DFT results

| Formula | System | Functional | Remark | Result |
|---|---|---|---|---|
| CHCHCHCH adsorbed on Mo(110) | - | RPBE//rev-vdW-DF2 | the same calculation in rev-vdW-DF2 missed its lab check | ΔEf [CH4(g)/H2(g) reference] 3.77 eV |
| CH2CH* on Al/Ni-terminated NiAl(110) precovered with 6.4 Al(CH3)/nm² | A = 0.94 nm² | rev-vdW-DF2 | this method missed its lab check on clean surfaces; the layer rearranges into a higher form than its reference, and a lower one may exist | ΔEf [CH4(g)/H2(g) reference] 3.00 eV; shift in adsorption energy vs. the clean surface (positive if weaker) 0.62 eV |
| single N-for-O substitution in amorphous-phase In2O3 | O site with original O–In bond lengths of 2.09, 2.14, 2.21 and 2.27 Å, EF at the CBM, referenced to ½N2 and ½O2 | r²SCAN | a learned potential made the glass; not checked against measurements, and a related check on crystals missed; a single hole may be bound too weakly; one site in one model | ΔEf (charge 0) 5.10 eV |
| fluorine substituting for oxygen in amorphous InGaZnO4 generated with a cooling rate of 270 K/ps | EF = E_CBM, chemical potentials from ½F2 and ½O2, O site with bonds of 1.88 Å to Ga, 2.08 and 2.36 Å to In and 2.28 Å to Zn before substitution | HSE | a learned potential made the glass; not checked against measurements; one site in one model; includes a lasting rearrangement of the glass | ΔEf (charge -1) 0.14 eV |